PET-OMat-S (machine-learned potential) gives tetragonal Ba₃In₂O₆ (I4/mmm, No. 139) (-0.8% isotropic strain within the (001) plane) an E_strain of 1.388 meV atom⁻¹ and an average in-plane stress (σxx + σyy)/2 (tensile > 0) of -1.561 GPa.
r2SCAN meta-GGA predicts that orthorhombic Nb₃Ru₅Ir₄ (Pmmm, No. 47) has an electronic DOS in a window of about ±0.4 eV centered on the Fermi energy of 0.798 states/eV per atom, a Voigt–Reuss–Hill shear modulus of 165.6 GPa, a modulus of elasticity (Hill average) of 421.9 GPa, a Poisson's ratio (Hill) of 0.274, a polycrystalline longitudinal sound velocity of 6.017 km/s and a shear sound speed (polycrystalline) of 3.359 km/s.
PET-OMat-S (machine-learned potential) predicts that La3Cu (Imm2) has a lowest optical phonon frequency at Γ (imaginary shown as negative) of 32.38 cm⁻¹.
PET-MAD-S 1.6 (machine-learned potential) gives monoclinic CdI₃ (C2, No. 5) a mean atomic volume of 44.8 Å^3/atom.